According to r2SCAN+U, MnVO3 (manganese vanadium oxide) in Cc has a largest atomic moment of 4.09 μB, a magnetisation of 0.00 T and a lead of parallel spins over the best other order of -4.3 meV per magnetic atom.